MgS₂O₇ (space group P-1) by r²SCAN => heat of formation -1.79 eV atom⁻¹
AlFe (space group P4/mmm) by r²SCAN => heat of formation -0.25 eV atom⁻¹ [observed: AlFe (B2, Pm-3m): formation enthalpy = -50 kJ/mol]
CsNi4Ge3 (space group P4/mmm) by r2SCAN+rVV10 => crystallographic density Dx 6.63 g cm⁻³, energy relative to the most stable decomposition products 168 meV/atom, energy of cohesion 4.20 eV atom⁻¹, N(EF) 0.50 per eV per atom
TcBiO₅ (space group P-1) by r2SCAN+rVV10 => crystallographic density Dx 5.85 g cm⁻³, energy relative to the most stable decomposition products -27 meV/atom, energy of cohesion 4.82 eV atom⁻¹
CoCdS₂ (space group I-42d) by HSE06 => calculated band gap Eg 3.04 eV
Al₂Mg₂₅O₂₈ (space group C2/m) by HSEsol => total magnetic moment per atom 0.00 μB/atom
pyrochlore Ta₂Hg₂O₇ by r2SCAN+rVV10 => crystallographic density Dx 10.17 g cm⁻³, energy relative to the most stable decomposition products -27 meV/atom, energy of cohesion 5.63 eV atom⁻¹
Al₃Ir₄ZrCa (space group P4/mmm) by r²SCAN => crystallographic density Dx 10.51 g cm⁻³, energy of cohesion 6.03 eV atom⁻¹, N(EF) 0.395 per eV per atom